Relaxed structures from a DFT study of interstitial O near the interface of Al2O3 on Ga-terminated GaAs(001)

They can include metastable forms and reference structures, such as a clean host or a free molecule. Learned potentials proposed many of the starting structures, and made any amorphous part.

A periodic cell (Al56As48Ga56H2O96, charge -1, net moment 1 μB), relaxed in r2SCAN:
258
Lattice="11.3358 0 0 0 11.3358 0 -0.0466 0.1965 31.2178" pbc="T T T"
Ga 8.602 8.703 0.128
O 0.842 6.819 0.229
Ga 8.206 2.782 0.255
O 1.735 4.05 0.251
Ga 5.799 5.511 0.334
Ga 2.744 9.014 0.258
Ga 0.151 11.252 0.338
Ga 5.337 0.573 0.49
Ga 2.881 2.906 0.989
As 9.822 4.324 1.403
As 7.047 7.287 1.499
As 1.597 7.417 1.695
As 9.913 10.013 1.716
As 4.219 10.196 1.754
As 1.366 1.33 1.931
As 7.046 1.503 1.883
As 4.407 4.42 1.971
Ga 8.46 5.767 2.927
Ga 11.267 2.982 2.994
Ga 5.64 8.641 3.034
Ga 2.815 5.825 3.139
Ga 11.315 8.579 3.136
Ga 8.506 0.041 3.187
Ga 2.822 0.057 3.341
Ga 5.758 2.976 3.351
As 9.889 1.577 4.51
As 1.368 4.358 4.474
As 9.869 7.13 4.465
As 4.23 7.261 4.529
As 7.048 9.986 4.544
As 4.251 1.541 4.645
As 7.171 4.457 4.597
As 1.366 9.962 4.635
Ga 11.29 0.13 5.95
Ga 5.642 5.82 5.947
Ga 11.297 5.754 5.922
Ga 8.476 8.553 5.929
Ga 5.662 0.089 6.004
Ga 2.772 2.968 5.967
Ga 8.507 2.954 5.986
Ga 2.81 8.588 6.022
As 9.884 10.01 7.339
As 1.378 1.524 7.377
As 7.073 1.535 7.386
As 4.221 4.385 7.354
As 9.912 4.356 7.391
As 1.369 7.162 7.381
As 7.055 7.195 7.39
As 4.226 10.021 7.404
Ga 2.788 0.094 8.801
Ga 8.485 0.086 8.771
Ga 5.615 2.943 8.782
Ga 11.294 2.92 8.801
Ga 2.805 5.771 8.791
Ga 8.457 5.75 8.792
Ga 5.637 8.604 8.813
Ga 11.294 8.607 8.789
As 4.216 1.508 10.202
As 9.883 1.485 10.212
As 1.384 4.343 10.173
As 7.034 4.344 10.217
As 4.2 7.203 10.217
As 9.861 7.189 10.196
As 1.38 10.012 10.231
As 7.068 10.03 10.194
Ga 5.646 0.083 11.612
Ga 2.761 2.912 11.583
Ga 8.411 2.857 11.621
Ga 5.618 5.789 11.619
Ga 11.302 5.763 11.567
Ga 8.446 8.601 11.626
Ga 11.298 0.092 11.656
Ga 2.784 8.591 11.682
As 9.895 4.305 12.931
As 4.156 4.346 12.956
As 1.382 1.529 13.061
As 7.006 1.46 13.104
As 1.338 7.131 13.053
As 6.989 7.249 13.057
As 4.263 10.028 13.06
As 9.886 9.976 13.06
Ga 8.486 5.75 14.249
Ga 2.888 0.158 14.442
Ga 5.481 2.928 14.395
Ga 11.272 2.973 14.444
Ga 2.763 5.684 14.439
Ga 11.306 8.576 14.497
Ga 8.419 11.295 14.496
Ga 5.548 8.598 14.612
As 6.982 4.427 15.572
As 9.862 1.474 15.799
As 9.832 7.037 15.824
As 1.578 9.962 15.779
As 3.998 7.161 15.897
As 4.11 1.646 15.996
As 1.357 4.301 15.957
As 7.088 9.939 16.105
Ga 8.209 2.876 16.879
Ga 0.203 0.171 16.973
Ga 5.603 5.777 17.048
Ga 5.796 0.383 17.208
Ga 0.152 5.959 17.305
Ga 8.191 7.986 17.351
Ga 2.353 2.698 17.612
Ga 2.643 8.55 17.656
O 6.974 1.77 17.884
O 0.902 7.656 17.9
H 5.011 4.706 18.048
O 6.649 7.108 17.965
O 1.249 1.216 18.207
O 8.687 3.685 18.448
O 11.143 10.379 18.423
O 4.305 8.38 18.643
O 4.771 11.21 18.683
Al 11.099 8.674 18.804
O 11.238 5.073 18.917
O 9.43 7.963 18.87
O 2.793 3.88 19.011
O 2.298 9.965 19.218
Al 7.528 2.428 19.49
Al 5.804 7.605 19.534
Al 1.096 11.268 19.551
Al 10.012 3.868 19.666
Al 3.995 9.738 19.777
Al 5.196 0.773 20.095
O 6.375 3.768 20.084
Al 4.371 4.037 20.066
Al 1.369 4.74 20.107
O 4.915 6.048 20.218
O 6.907 0.742 20.314
O 9.114 2.303 20.309
O 0.321 3.159 20.346
O 1.879 6.586 20.274
O 7.325 6.907 20.414
O 6.061 9.293 20.439
Al 8.869 7.673 20.578
O -0.014 8.592 20.586
O 4.337 2.216 20.68
Al 7.213 5.193 20.803
O 10.881 11.269 20.763
O 9.031 4.91 20.851
O 1.842 0.864 21.003
Al 3.459 6.679 21.038
O 8.729 9.356 21.106
O 3.816 8.433 21.161
Al 7.321 10.488 21.192
O 4.271 11.001 21.181
Al 9.724 1.114 21.341
O 3.085 4.649 21.276
Al 0.577 7.067 21.399
O 0.303 5.287 21.643
Al 10.398 9.788 21.581
Al 0.887 2.195 21.658
Al 3.377 1.17 21.814
O 9.881 7.133 22.043
O 8.555 0.233 22.219
Al 5.008 9.269 22.233
Al 9.984 5.258 22.376
O 6.747 5.202 22.525
O 10.758 1.825 22.608
O 2.156 2.728 22.808
O 6.46 10.319 22.837
O 3.537 6.543 22.916
Al 2.973 4.469 23.027
O 1.049 7.677 23.012
O 6.021 7.864 23.032
O 6.665 2.107 23.254
O 9.016 3.846 23.305
Al 5.379 6.177 23.327
O 10.742 9.681 23.32
O 3.975 0.844 23.456
Al 7.224 3.791 23.505
O 4.619 4.361 23.624
O 3.713 9.398 23.601
Al 7.643 0.334 23.743
Al 10.646 7.619 23.812
Al 2.642 7.908 23.794
Al 9.828 2.437 23.984
O 10.63 5.824 24.005
Al 7.119 8.854 24.082
O 1.478 0.673 24.269
Al 5.325 1.618 24.266
O 2.011 4.431 24.547
Al 0.368 10.655 24.477
Al 3.068 10.885 24.456
Al 1.53 2.554 24.6
O 8.233 10.18 24.564
O 8.76 7.798 24.669
O 8.749 1.378 24.828
O 11.151 3.064 24.929
O 1.752 9.683 25.03
O 5.287 6.277 25.082
O 6.403 0.485 25.194
O 6.809 4.209 25.152
Al 5 4.445 25.415
Al 10.861 4.78 25.354
O 4.673 2.637 25.519
O 2.309 7.173 25.473
Al 9.467 9.374 25.498
O 11.009 8.171 25.558
O 6.098 8.948 25.622
O 10.594 10.767 25.831
O 3.97 11.385 25.937
Al 2.225 5.448 26.009
Al 1.322 8.453 26.242
O 9.376 5.103 26.282
Al 5.844 7.325 26.345
Al 7.775 1.129 26.402
O 2.015 2.286 26.363
Al 5.631 10.519 26.372
Al 8.953 7.075 26.466
Al 3.692 1.72 26.6
O 3.731 4.852 26.638
Al 7.593 4.551 26.718
O 0.6 5.208 26.702
O 7.332 6.494 26.817
O 7.883 2.756 27.022
O 8.846 8.891 27.082
O 4.6 7.23 27.586
Al 10.526 11.075 27.564
O 6.672 11.484 27.597
O 9.061 0.676 27.794
Al 0.852 2.282 27.768
O 6.011 4.525 27.779
O 2.076 9 27.775
O 4.814 9.841 27.849
O 10.643 3.115 27.909
O 9.978 6.898 27.929
O 0.693 0.534 28.025
Al 10.394 5.136 28.002
O 4.339 1.676 28.213
Al 4.462 5.532 28.257
Al 8.995 2.639 28.395
Al 3.744 8.534 28.404
O 10.981 9.682 28.527
O 8.582 4.51 28.668
Al 9.618 8.518 28.726
Al 4.81 11.312 28.785
Al 1.408 10.339 28.935
O 1.845 2.844 29.107
O 2.961 5.415 29.078
Al 7.682 11.475 29.207
Al 6.92 4.86 29.268
O 3.012 11.303 29.305
Al 3.128 1.738 29.535
O 0.001 5.202 29.513
O 5.633 6.006 29.732
O 8.398 9.877 29.702
Al 1.666 4.601 29.808
O 8.291 1.868 29.868
O 3.595 8.541 30.093
O 6.01 11.486 30.076
H 10.801 0.964 30.421
O 9.547 7.642 30.362
O 1.208 10.149 30.726
O 6.936 4.253 30.914
O 3.97 2.016 31.035
Ga 10.619 6.165 30.961

A periodic cell (Al56As48Ga56H2O96, charge -2), relaxed in r2SCAN:
258
Lattice="11.3358 0 0 0 11.3358 0 -0.0466 0.1965 31.2178" pbc="T T T"
Ga 8.5 8.759 0.134
Ga 8.248 2.724 0.242
Ga 0.098 11.253 0.306
Ga 5.721 5.267 0.352
Ga 5.152 0.41 0.647
Ga 2.801 2.964 0.673
As 10.009 4.181 1.381
As 7.009 7.167 1.409
As 3.96 9.887 1.644
As 9.925 9.945 1.728
As 1.357 1.39 1.812
As 7.02 1.38 1.833
As 1.403 7.012 1.841
As 4.337 4.26 2.032
Ga 8.561 5.658 2.815
Ga 5.583 8.584 2.947
Ga 11.207 2.859 3.059
Ga 11.315 8.467 3.151
Ga 2.801 11.337 3.19
Ga 8.485 11.298 3.179
Ga 5.758 2.853 3.34
Ga 2.881 5.762 3.271
As 1.367 4.248 4.519
As 7.202 4.373 4.529
As 9.842 7.044 4.474
As 7.017 9.886 4.518
As 4.225 1.422 4.617
As 9.879 1.444 4.561
As 4.312 7.198 4.58
As 1.359 9.942 4.582
Ga 5.709 5.73 5.938
Ga 11.301 5.679 5.919
Ga 8.453 8.475 5.918
Ga 2.783 2.865 5.97
Ga 8.511 2.897 5.965
Ga 2.819 8.558 5.968
Ga 5.649 11.339 5.978
Ga 11.299 11.368 5.971
As 4.243 4.31 7.337
As 9.872 9.93 7.345
As 1.378 1.442 7.406
As 7.065 1.473 7.362
As 9.91 4.291 7.402
As 1.378 7.125 7.351
As 7.067 7.116 7.421
As 4.222 9.956 7.413
Ga 5.633 2.887 8.774
Ga 11.303 2.868 8.807
Ga 2.824 5.728 8.751
Ga 8.483 5.692 8.816
Ga 5.638 8.545 8.814
Ga 11.307 8.55 8.782
Ga 2.803 11.37 8.819
Ga 8.485 11.377 8.754
As 9.879 1.439 10.221
As 4.228 1.467 10.204
As 1.403 4.31 10.158
As 7.044 4.288 10.234
As 9.881 7.145 10.207
As 4.197 7.152 10.225
As 1.381 9.958 10.248
As 7.074 9.988 10.187
Ga 8.435 2.826 11.645
Ga 2.781 2.887 11.575
Ga 0.001 5.735 11.565
Ga 5.633 5.754 11.627
Ga 8.465 8.576 11.62
Ga 5.667 11.389 11.608
Ga 2.797 8.556 11.7
Ga 11.309 11.397 11.667
As 9.926 4.285 12.931
As 4.168 4.317 12.961
As 7.006 7.232 13.048
As 7.015 1.428 13.12
As 1.401 1.512 13.059
As 1.348 7.099 13.076
As 4.277 10.013 13.056
As 9.893 9.951 13.073
Ga 8.51 5.739 14.238
Ga 2.913 0.153 14.449
Ga 5.508 2.927 14.413
Ga 11.305 2.964 14.455
Ga 2.809 5.68 14.461
Ga -0.013 8.567 14.52
Ga 8.448 11.29 14.523
Ga 5.558 8.583 14.611
As 7.007 4.436 15.569
As 9.889 1.481 15.809
As 9.831 7.03 15.83
As 1.597 9.967 15.789
As 4.002 7.186 15.903
As 4.125 1.653 16.004
As 1.375 4.31 15.976
As 7.082 9.947 16.111
Ga 8.243 2.899 16.887
Ga 0.242 0.194 16.987
Ga 5.612 5.801 17.037
Ga 5.817 0.414 17.248
Ga 0.164 5.977 17.331
Ga 8.187 8.001 17.353
Ga 2.375 2.74 17.659
Ga 2.62 8.619 17.732
O 7.013 1.792 17.868
O 0.893 7.687 17.905
H 5.019 4.722 17.996
O 6.644 7.141 17.951
O 1.289 1.244 18.212
O 8.711 3.721 18.439
O 11.17 10.4 18.417
O 4.294 8.423 18.618
O 4.752 11.296 18.696
Al 11.081 8.698 18.811
O 11.256 5.088 18.926
O 9.414 7.977 18.852
O 2.812 3.911 19.054
O 2.324 10 19.242
Al 7.52 2.448 19.502
Al 5.775 7.633 19.538
Al 1.109 11.302 19.594
Al 10.014 3.9 19.688
Al 4.058 9.776 19.799
Al 5.163 0.836 20.137
O 6.365 3.793 20.068
Al 4.348 4.084 20.165
Al 1.369 4.779 20.169
O 4.864 6.047 20.205
O 6.881 0.796 20.294
O 9.114 2.337 20.307
O 1.878 6.633 20.305
O 6.064 9.353 20.317
O 0.329 3.188 20.38
O 7.282 6.931 20.407
Al 8.84 7.674 20.573
O -0.032 8.62 20.578
O 4.318 2.272 20.742
O 10.87 11.298 20.737
O 9.011 4.965 20.829
Al 7.186 5.218 20.814
O 1.835 0.906 21.036
Al 3.45 6.701 21.106
O 8.702 9.368 21.053
O 3.883 8.447 21.15
Al 7.294 10.507 21.154
O 4.254 11.043 21.192
Al 9.726 1.15 21.349
O 3.046 4.699 21.364
Al 0.557 7.104 21.42
O 0.275 5.323 21.632
Al 10.353 9.823 21.552
Al 0.896 2.244 21.72
Al 3.358 1.222 21.885
O 9.86 7.15 22.021
O 8.534 0.238 22.163
Al 4.965 9.283 22.322
Al 9.966 5.271 22.39
O 6.683 5.205 22.512
O 10.757 1.831 22.621
O 6.435 10.328 22.79
O 2.18 2.751 22.868
O 3.498 6.62 22.98
O 1.009 7.699 23.033
O 5.992 7.886 23.068
O 6.634 2.123 23.212
O 9.019 3.848 23.222
Al 2.898 4.577 23.167
O 10.732 9.707 23.265
Al 5.349 6.195 23.438
O 3.99 0.84 23.485
Al 7.232 3.795 23.47
O 3.685 9.423 23.634
Al 7.624 0.381 23.709
O 4.553 4.471 23.743
Al 10.572 7.624 23.784
Al 2.57 7.961 23.889
Al 9.838 2.492 24.005
O 10.625 5.833 24.003
Al 7.097 8.907 24.093
O 1.509 0.684 24.288
Al 5.339 1.615 24.294
Al 0.373 10.688 24.38
O 8.231 10.229 24.502
Al 3.072 10.919 24.516
O 1.793 4.529 24.59
O 8.778 7.862 24.575
Al 1.56 2.578 24.691
O 8.741 1.402 24.752
O 11.166 3.015 24.968
O 1.699 9.65 24.966
O 6.896 4.265 25.093
O 6.409 0.494 25.18
O 5.366 6.324 25.191
Al 11.245 4.792 25.291
Al 9.422 9.413 25.449
O 4.731 2.659 25.514
Al 5.107 4.454 25.53
O 2.261 7.235 25.567
O 10.915 8.118 25.58
O 6.148 9.013 25.665
O 10.612 10.75 25.731
O 3.964 11.413 25.984
O 9.604 5.058 26.252
Al 1.213 8.512 26.253
Al 7.775 1.124 26.35
O 2.084 2.342 26.407
Al 9.253 7.048 26.421
Al 6.118 7.361 26.379
Al 5.544 10.539 26.548
Al 2.308 5.719 26.602
Al 3.775 1.785 26.678
Al 7.758 4.596 26.651
O 3.762 4.768 26.682
O 7.614 6.498 26.72
O 7.864 2.771 26.92
O 0.699 5.06 26.884
O 8.807 8.884 27.034
Al 10.614 11.305 27.383
O 9.164 0.83 27.591
O 6.07 4.629 27.577
O 6.771 11.434 27.562
O 10.309 6.842 27.847
O 5.089 7.268 27.752
O 1.918 9.085 27.764
O 0.78 0.608 27.917
Al 1.005 2.387 27.923
O 4.653 9.701 27.872
Al 10.47 4.937 27.99
O 10.685 3.08 28.064
Al 4.505 5.613 28.123
O 4.476 1.89 28.212
O 2.833 6.493 28.161
Al 3.553 8.153 28.224
Al 8.968 2.567 28.301
O 10.806 9.934 28.469
O 8.508 4.448 28.561
Al 9.214 9.234 28.7
Al 1.327 10.461 28.877
Al 6.816 4.619 29.182
Al 7.206 0.274 29.284
O 1.961 2.647 29.305
O 2.912 11.291 29.366
Al 3.357 1.678 29.478
Al 10.77 7.068 29.493
Al 4.333 10.284 29.472
O 10.864 5.322 29.748
O 8.043 1.872 29.759
O 5.278 5.472 29.758
O 8.134 10.161 29.788
O 9.393 8.023 30.017
O 3.578 8.718 29.97
O 0.947 7.378 30.244
O 5.676 11.223 30.176
H 10.637 0.943 30.441
O 1.047 10.11 30.649
O 7.039 4.255 30.909
O 4.02 1.955 31.101
O 2.255 4.688 31.107
Ga 0.73 5.571 31.186
Ga 2.079 8.591 31.155

A periodic cell (Al56As48Ga56H2O96, charge -1, net moment 1 μB), relaxed in r2SCAN:
258
Lattice="11.3358 0 0 0 11.3358 0 -0.0466 0.1965 31.2178" pbc="T T T"
Ga 8.563 8.746 0.143
Ga 8.219 2.802 0.253
Ga 0.149 11.21 0.286
Ga 5.692 5.455 0.362
Ga 5.275 0.441 0.514
Ga 2.922 3.082 0.695
As 9.883 4.439 1.378
As 6.977 7.306 1.461
As 4.013 10.001 1.59
As 1.387 1.502 1.72
As 9.923 10.028 1.742
As 7.024 1.483 1.859
As 4.381 4.381 2.062
As 1.601 7.39 2.063
Ga 8.459 5.841 2.885
Ga 11.299 3.042 2.96
Ga 5.58 8.743 2.969
Ga 2.852 0.127 3.131
Ga 8.512 0.084 3.183
Ga 2.918 5.824 3.332
Ga 11.282 8.664 3.261
Ga 5.78 2.95 3.371
As 9.916 1.628 4.485
As 1.371 4.362 4.535
As 9.838 7.16 4.509
As 7.045 10.008 4.533
As 4.232 1.527 4.619
As 7.196 4.485 4.569
As 4.328 7.328 4.6
As 1.405 10.118 4.599
Ga 11.295 5.789 5.943
Ga 8.46 8.599 5.949
Ga 5.663 0.109 5.985
Ga 11.314 0.207 5.951
Ga 2.797 2.961 5.982
Ga 8.536 3.005 5.964
Ga 5.709 5.848 5.969
Ga 2.822 8.677 5.983
As 4.249 4.411 7.344
As 9.899 10.064 7.327
As 1.392 1.556 7.424
As 7.086 1.573 7.357
As 9.921 4.385 7.417
As 1.387 7.228 7.353
As 7.081 7.222 7.44
As 4.239 10.056 7.421
Ga 2.812 0.122 8.825
Ga 8.495 0.133 8.756
Ga 5.644 2.976 8.773
Ga 11.309 2.963 8.829
Ga 2.825 5.819 8.76
Ga 8.488 5.781 8.827
Ga 5.643 8.635 8.83
Ga 11.313 8.656 8.776
As 4.243 1.548 10.203
As 9.888 1.516 10.228
As 1.415 4.393 10.169
As 7.054 4.364 10.238
As 4.207 7.227 10.23
As 9.894 7.233 10.201
As 1.394 10.037 10.25
As 7.089 10.069 10.19
Ga 5.673 0.123 11.608
Ga 2.788 2.953 11.58
Ga 0.001 5.808 11.566
Ga 5.636 5.816 11.631
Ga 8.47 8.642 11.622
Ga 11.313 0.124 11.67
Ga 8.438 2.893 11.65
Ga 2.801 8.62 11.702
As 9.935 4.344 12.931
As 4.178 4.371 12.968
As 7.018 7.282 13.047
As 7.024 1.483 13.123
As 1.409 1.566 13.058
As 1.355 7.154 13.076
As 9.905 10.003 13.073
As 4.287 10.068 13.051
Ga 8.514 5.782 14.244
Ga 2.907 0.186 14.444
Ga 5.51 2.966 14.416
Ga 11.307 3.006 14.454
Ga 2.802 5.719 14.459
Ga -0.011 8.605 14.521
Ga 8.456 11.333 14.519
Ga 5.57 8.629 14.598
As 7.017 4.464 15.573
As 9.898 1.512 15.813
As 9.851 7.052 15.837
As 1.603 9.988 15.787
As 4.021 7.217 15.889
As 4.136 1.664 16
As 1.389 4.325 15.976
As 7.105 9.963 16.099
Ga 8.232 2.907 16.889
Ga 0.239 0.197 16.988
Ga 5.624 5.829 17.029
Ga 5.818 0.398 17.229
Ga 0.173 5.97 17.342
Ga 8.209 8.015 17.357
Ga 2.391 2.72 17.635
Ga 2.641 8.588 17.699
O 7.006 1.779 17.868
O 0.908 7.676 17.912
H 5.024 4.771 18.008
O 6.665 7.157 17.954
O 1.298 1.233 18.212
O 11.175 10.394 18.422
O 8.699 3.704 18.457
O 4.3 8.369 18.64
O 4.774 11.237 18.682
Al 11.106 8.691 18.828
O 11.258 5.061 18.932
O 9.431 7.982 18.868
O 2.832 3.876 19.034
O 2.325 9.973 19.232
Al 7.532 2.415 19.495
Al 5.8 7.595 19.547
Al 1.114 11.277 19.58
Al 10.026 3.854 19.681
Al 4.04 9.727 19.795
Al 5.189 0.782 20.114
O 6.369 3.75 20.078
Al 4.355 4.032 20.153
Al 1.376 4.735 20.166
O 4.888 6.017 20.245
O 6.903 0.742 20.299
O 9.129 2.277 20.286
O 1.865 6.589 20.304
O 0.333 3.147 20.371
O 7.32 6.878 20.401
O 6.068 9.293 20.376
Al 8.863 7.654 20.58
O -0.016 8.588 20.601
O 4.332 2.213 20.728
Al 7.218 5.166 20.807
O 10.883 11.248 20.762
O 9.031 4.89 20.851
O 1.837 0.874 21.033
Al 3.441 6.672 21.08
O 8.718 9.334 21.105
O 3.849 8.416 21.16
Al 7.307 10.468 21.178
O 4.271 10.993 21.179
Al 9.727 1.097 21.342
O 3.032 4.636 21.33
Al 0.554 7.057 21.434
Al 10.382 9.778 21.598
Al 0.886 2.204 21.715
O 0.292 5.269 21.662
Al 3.374 1.145 21.842
O 9.878 7.109 22.031
O 8.546 0.207 22.198
Al 4.98 9.236 22.296
Al 9.97 5.227 22.391
O 6.741 5.161 22.519
O 10.745 1.794 22.618
O 6.446 10.287 22.816
O 2.124 2.746 22.882
O 3.507 6.538 22.952
O 6.017 7.83 23.019
Al 2.908 4.503 23.124
O 1.027 7.641 23.054
O 6.65 2.054 23.239
O 9.009 3.798 23.276
Al 5.365 6.138 23.327
O 10.738 9.658 23.325
O 3.961 0.786 23.463
Al 7.223 3.739 23.49
O 4.595 4.345 23.605
O 3.689 9.354 23.635
Al 7.644 0.304 23.736
Al 10.618 7.587 23.834
Al 2.601 7.866 23.894
Al 9.824 2.412 24.002
O 10.599 5.793 24.01
Al 7.135 8.811 24.066
O 1.477 0.641 24.299
Al 5.322 1.543 24.264
O 8.239 10.144 24.529
Al 0.355 10.634 24.487
Al 3.039 10.85 24.487
O 8.758 7.769 24.642
Al 1.535 2.573 24.678
O 1.978 4.458 24.681
O 8.737 1.344 24.822
O 11.14 3.035 24.939
O 1.718 9.623 25.039
O 6.823 4.156 25.132
O 5.307 6.233 25.073
O 6.405 0.426 25.187
Al 5.023 4.379 25.376
Al 10.916 4.759 25.357
O 4.678 2.572 25.494
Al 9.444 9.342 25.506
O 2.293 7.138 25.574
O 10.968 8.114 25.592
O 6.112 8.916 25.595
O 10.564 10.738 25.825
O 3.967 11.338 25.947
O 9.385 5.061 26.273
Al 5.903 7.288 26.31
Al 1.28 8.421 26.292
Al 7.759 1.086 26.401
O 2.02 2.253 26.406
Al 2.235 5.459 26.368
Al 5.621 10.467 26.377
Al 8.995 7.019 26.468
Al 3.699 1.69 26.619
O 3.807 4.713 26.609
Al 7.603 4.519 26.711
O 0.523 5.16 26.777
O 7.368 6.45 26.784
O 7.864 2.711 27.012
O 8.813 8.835 27.075
O 4.712 7.208 27.575
Al 10.518 11.067 27.555
O 6.671 11.425 27.591
O 6.018 4.51 27.735
O 9.041 0.643 27.808
O 2.081 9.001 27.779
Al 0.876 2.269 27.865
O 10.62 3.045 27.92
O 4.814 9.771 27.855
O 0.687 0.495 28.016
Al 10.361 5.051 28.011
O 9.953 6.847 27.981
Al 4.418 5.514 28.14
O 4.388 1.591 28.212
O 2.61 5.851 28.319
Al 8.974 2.597 28.389
Al 3.733 8.447 28.374
O 10.968 9.637 28.455
O 8.52 4.459 28.66
Al 9.604 8.505 28.711
Al 4.809 11.232 28.799
Al 1.416 10.345 28.898
O 1.902 2.718 29.154
Al 7.662 11.457 29.207
Al 6.83 4.762 29.266
O 3.03 11.228 29.331
Al 3.167 1.668 29.532
O 11.236 5.059 29.562
Al 1.64 5.532 29.736
O 8.392 9.876 29.709
O 5.344 5.72 29.751
O 8.257 1.864 29.878
O 3.557 8.34 30.072
O 6.01 11.421 30.089
H 10.732 0.854 30.363
O 9.535 7.705 30.393
O 1.008 7.083 30.462
O 1.117 10.042 30.663
Ga 10.676 6.309 30.853
O 4.032 1.987 31.026
O 6.97 4.317 30.958
O 2.464 4.739 30.995
Ga 2.117 8.488 31.128
